When an O atom (bonded to 3 Ga; 2.45 Å from the defect) at an O vacancy (charge +2; the missing O was bonded to 3 Ga; nearest metals Ga at 1.8 Å, Ga at 2.1 Å, Ga at 2.4 Å, Ga at 2.8 Å and Ga at 3.3 Å) in amorphous-phase Ga2O3 is calculated with LAK on r2SCAN geometries (remark: such values missed their lab check; a learned potential made the glass; the structure isn't a minimum in HSE06; includes a lasting rearrangement of the glass), the ¹⁷O QCC (C_Q) is 6.04 MHz.

When the band of the antisymmetric C-H stretch of CH3 bonded to C (2 modes per cell) at the reacting site after the step Pt(MeCp)Me3 → Pt(MeCp)Me2* + Me* on Ru(0001) + 1/4 ML O (hcp hollows, 2×2) (cell covering 1.0 square nanometres) is calculated with rev-vdW-DF2 (remark: the product may have lower forms), the average interatomic distance in the bonds that stretch is 1.102 Å.

When a phosphorus interstitial in hexagonal WC (space group No. 187) (P on the C site with the host atom pushed off it, p(PH3) = p(H2) = 1 bar, assuming no compound formation) is calculated with PBEsol on rescaled r2SCAN geometries (remark: not checked against measurements; the small cell strains the interstitial, raising its energy), the log10 of the phosphorus solubility (atoms per host atom) at 100 °C is -76.8, the log10 of the phosphorus solubility (atoms per host atom) at 400 °C is -42.3 and the log10 of the phosphorus solubility (atoms per host atom) at 800 °C is -26.1.

We ran DFT (r2SCAN) on rhombohedral GeTe (space group No. 160) (polar rhombohedral structure, in uniaxial strain normal to (10-10), lateral lattice held) and found that its lowest phonon frequency at 3% tensile strain (small-supercell wavevectors, translational modes excluded, negative if imaginary) is 1.28 THz.

When the band of the Si-O stretch of OH bonded to Si (mixed with the motion of the slab's own bonds; the highest in wavenumber of 3 such; one mode per cell) at the reacting site after the step O-H* + SiPh(OMe)3 → O-SiPh(OMe)2* + MeOH on hydroxylated (101) face of α-cristobalite SiO2 with 4.9 OH nm⁻² present as single silanols (cell covering 1.6 square nanometres) is calculated with rev-vdW-DF2 (remark: not checked against measurements; the product may have lower forms), the IR intensity per cell with the field normal to the surface is 12 km/mol.

We ran PBEsol ΔSCF on HSE06 geometries on a Zr atom (bonded to 1 H at 1.97 Å and 6 O at 2.04 to 2.25 Å; bonded to the added H; 2.9 Å into the amorphous ZrO2 from the interface) at interstitial H (charge -1; 2.0 Å into the amorphous ZrO2 from the interface) in a stack of amorphous Al2O3 capped with amorphous ZrO2 (remark: atoms' shifts narrowly missed their lab check; one small model of the interface) and found that its Zr 3d binding energy shift with respect to the same atom without the defect is -0.25 eV, its Zr 3d core-level shift in the initial-state approximation, with respect to the same atom in the absence of the defect is -0.10 eV and its screening part of the defect-induced Zr 3d core-level shift (same atom, with vs. without the defect) is -0.15 eV.

We ran optB88-vdW on rev-vdW-DF2 geometries on an ordered monolayer of the phosphonic acid C6H2F5O3P (R-PO(OH)2 → RPO3H* + ½ H2, R = pentafluorophenyl) on bare W(110) (4.04 molecules per nm², 2 per cell) (remark: this kind of calculation missed its lab check; such changes were mostly too negative; noisy by about 0.05 eV) and found that its work function change upon coating is -1.07 eV.

When a C atom (in C6H16NSi; bonded to H, N and 2 C; one of 2 alike) of reacted SiH3(NiPr2) (split into C6H16FNSi (with F from the slab, with no bond to the surface) and H (on Si)) on Si(100)-(2×1) with two F atoms per dimer, one at each end (surface coverage 0.85 nm⁻²) is calculated with HSE06 ΔSCF on r2SCAN+rVV10 geometries (remark: its lab check passed, but had no case like this; other products may be lower), the C 1s BE (vs. E_vac of the adsorbate-free surface, one-point calibration to experiment) is 291.38 eV.

We ran rev-vdW-DF2 on Co–PF3 bond cleavage in adsorbed Co(PF3), giving Co* + PF3*, on Co/Si-terminated CoSi2(110) (remark: this method missed its lab check) and found that its ETS − EIS, with the adsorbed reactant as initial state is 0.79 eV.

We ran hybrid DFT (HSE06) on substitutional technetium on the tin site in rutile SnO2 (charge 0, spin 3/2, about D2h symmetry, nucleus: Sn with 6 O at 2.06 to 2.07 Å, 3.19 Å from the atom with the most spin, mean of 2 alike) and found that its atomic spin population (Voronoi partitioning) is 0.011 electrons, its s-orbital spin population in the atom's PAW sphere is 0.011 electrons, its l = 1 component of the spin population in the atom's PAW sphere is 0.005 electrons, its Nd↑ − Nd↓ in the atom's PAW sphere is 0.001 electrons and its f-electron spin density integrated over the atomic PAW sphere is 0.001 electrons.

We ran hybrid DFT (HSE06) on Sc on Zn's site in zinc-blende ZnS (space group F-43m) (remark: this method missed its lab check on levels) and found that its emission linewidth at 300 K for hole capture by the 0 charge state is 0.33 eV.

When the reaction Ti(CH3CH(CH3)O)4* → Ti(CH3CH(CH3)O)3(CH3C(CH3)O)* + H* on Si-terminated C54-TiSi2(111) precovered with 17.6 Ti per nm² (1.82 nm² of surface per periodic cell) is calculated with r2SCAN+rVV10//rev-vdW-DF2 (remark: the same calculation in rev-vdW-DF2 missed its lab check on clean surfaces' barriers; may include the slab's own magnetism; an adsorbed state may be short-lived; the surface itself rearranges; only an estimate, as no saddle converged), the ETS − EIS, with the adsorbed reactant as initial state is 0.49 eV.

When gaseous WO(Si(CH3)3(O))Cl3 is calculated with ωB97X-D3(BJ), the dipole moment μ is 4.68 D.

When amorphous In-Ga-O with In:Ga = 1:1 (no defects) is calculated with LAK on r2SCAN geometries (remark: such values missed their lab check, which had only other elements; a learned potential made the glass), the mean absolute ¹¹⁵In quadrupolar coupling constant C_Q averaged over 8 quenched samples is 213 MHz, the mean absolute ¹¹⁵In quadrupolar coupling constant C_Q (minimum of 8 quenched samples) is 192 MHz, the average magnitude of the ¹¹⁵In quadrupole coupling constant C_Q, highest of 8 melt-quenched structures is 226 MHz and the 1σ quench-to-quench scatter of the mean absolute C_Q of ¹¹⁵In (8 quenched samples) is 10 MHz.

When substitutional copper on the zinc site neighboring substitutional silicon on the zinc site in ZnO (charge +2, spin 1/2, about C1 symmetry, nucleus: Cu with 3 O at 1.88 to 1.89 Å, part of the defect and with the most spin) is calculated with r2SCAN on HSE06 geometries (remark: transition-metal guests' couplings missed their lab check; the orbital term is left out, and may be large), the axial hyperfine parameter b of copper-63 (A∥ = a_iso + 2b) is -236 MHz.

When the etch step (*N)2TiF2 + HF(g) + H2O(g) → (*N)TiF3 + *NH + H2O(g) (HF breaking the Ti-N back bond, with H2O as the proton's relay; once the site has reacted with 1 HF; Ti in place of the reacting Si atom; the site also has a dative bond to *NH2) on β-Si3N4(0001) terminated with 6.0 NH2/nm² and 6.0 NH/nm² (simulation cell with a 1.50 nm² cross-section parallel to the surface) is calculated with transition-state theory on ωB97M-V//r2SCAN+rVV10 (remark: r2SCAN+rVV10 missed its lab check on barriers), the log10 of the rate constant (s⁻¹) from the adsorbed state at 25 °C is -2.1, the log10 of the rate constant (s⁻¹) from the adsorbed state at 250 °C is 3.7 and the log10 of the rate constant (s⁻¹) from the adsorbed state at 600 °C is 6.8.